[ωB97X-D3(BJ)] gaseous SiH2Ph, name: dihydrido(phenyl)silicon: Si-H distance (center to ligand) = 1.489 Å, Si-C distance (center to ligand) = 1.853 Å, C-Si-H angle = 111 degrees, H-Si-H angle = 111 degrees
[ωB97X-D3(BJ)] the gas-phase ligand exchange MoH2Cp2 + SiH2Cl2 → MoHCp2Cl + SiH3Cl: Si-H distance (new bond in the second product) = 1.48 Å, Si-H Mayer bond order (new bond in the second product) = 0.95, Hirshfeld charge on the Si in the second product = 0.34 e
[B3LYP-D4/C-PCM] intermediate in the aqueous oxidation of the Si-H bond of SiHF2-H by peracetic acid, 3 further explicit waters, etchant at 1 mol/L, multistep oxidation; at this point: adduct: Si-H distance (bond to the leaving group) = 1.482 Å, Si-O distance (new bond) = 1.873 Å, angle between the new bond and the bond to the leaving group = 81 degrees
[B3LYP-D4/C-PCM] first transition state in the aqueous cleavage of the Si-H bond of SiH(SiH3)2-H (a cluster model of silicon) by water (helped by ethylenediamine), 3 further explicit waters, etchant at 1 mol/L, associative path; at this point: Si-O forms: Si-H distance (bond to the leaving group) = 1.488 Å, magnitude of the imaginary frequency = 97 cm-1, Si-O distance (forming bond) = 2.215 Å, angle between the forming bond and the bond to the leaving group = 79 degrees
[PBE0-D3(BJ)] gaseous SiH2Cl2: Si-H distance (centre to ligand) = 1.474 Å, Si-Cl distance (centre to ligand) = 2.041 Å, intrinsic atomic orbital charge on the central Si = 0.88 e, Bader charge on the central Si = 2.83 e
[B3LYP-D4/C-PCM] intermediate in the aqueous cleavage of the Si-H bond of Si(GeH3)(SiH3)(OH)-H (a cluster model of SiGe) by HF2⁻, 3 further explicit waters, etchant at 1 mol/L, associative path; at this point: adduct: Si-H distance (bond to the leaving group) = 1.487 Å, Si-F distance (new bond) = 1.792 Å, angle between the new bond and the bond to the leaving group = 90 degrees
[ωB97X-D3(BJ)] gaseous SiH2(OMe)2⁺, doublet, cation of: dimethoxysilane: Si-H distance (center to ligand) = 1.476 Å, shortest Si-O distance (center to ligand) = 1.588 Å, longest Si-O distance (center to ligand) = 1.787 Å, H-Si-H angle = 118 degrees, smallest H-Si-O angle = 95 degrees, largest H-Si-O angle = 117 degrees
[ωB97X-D3(BJ)] gaseous SiH(NHtBu)⁻, doublet, anion of: (tert-butylamido)hydridosilicon (remark: more diffuse functions might bind the anion more; the ion is at best metastable): Si-H distance (center to ligand) = 1.547 Å, Si-N distance = 1.821 Å, H-Si-N angle = 92 degrees
[ωB97X-D3(BJ)] gas-phase ligand exchange Si(CH3)3(N(CH3)2) + AlH3 → SiH(CH3)3 + AlH2(N(CH3)2): Si-H distance (new bond in the first product) = 1.49 Å, Si-H Mayer bond order (new bond in the first product) = 0.94, Hirshfeld charge on the Si in the first product = 0.36 e, Al-N distance (new bond in the second product) = 1.77 Å, Al-N Mayer bond order (new bond in the second product) = 1.20, Hirshfeld charge on the Al in the second product = 0.49 e
[B3LYP-D4/C-PCM] the second intermediate in the aqueous cleavage of the Si-H bond of Si(GeH3)2(SiH3)-H (a cluster model of SiGe) by OH⁻, 3 further explicit waters, etchant at 1 mol/L, associative path; at this point: with the bond broken and a new group on the center: Si-H distance (bond to the leaving group) = 3.412 Å, Si-O distance (new bond) = 1.660 Å, angle between the new bond and the bond to the leaving group = 37 degrees
[ωB97X-D3(BJ)] TS for gas-phase activation of SiH4 by Pt(CH3)2(CO)2 via oxidative addition to form PtH(SiH3)(CH3)2(CO)2, on the singlet surface: Si-H distance (breaking bond) = 1.68 Å, Si-H Mayer bond order (breaking bond) = 0.65, Pt-Si distance (forming bond) = 2.55 Å, Pt-Si Mayer bond order (forming bond) = 0.44, Pt-H distance (forming bond) = 1.76 Å, Pt-H Mayer bond order (forming bond) = 0.29
[ωB97X-D3(BJ)] gaseous SiH3(OtBu), name: (tert-butoxy)silane: Si-H distance (center to ligand) = 1.489 Å, Si-O distance = 1.640 Å, smallest H-Si-H angle = 108 degrees, largest H-Si-H angle = 110 degrees, smallest H-Si-O angle = 106 degrees, largest H-Si-O angle = 112 degrees